Calculated properties

[transition-state theory on r²SCAN+rVV10] otherwise clean Si(001)-2×1, strained by −3.0% in its plane, reaction SiH3* → SiH2* + H* (decomposition of an adsorbed fragment; the group's H moves to a surface Si atom that is three or more bonds from its site, and its Si atom bonds to a surface Si atom that is two bonds from its site) at the two atoms of one dimer (Si-SiH3 and Si-H), 2.22 nm² cell (remark: this method missed its lab check on barriers; a state with two lone dangling bonds may have a lower, spin-polarized form): log10 of the rate constant in s⁻¹ at 400 °C = 3.6, log10 of the rate constant in s⁻¹ at 600 °C = 5.4, log10 of the rate constant in s⁻¹ at 800 °C = 6.6, log10 of the rate constant in s⁻¹ at 1000 °C = 7.4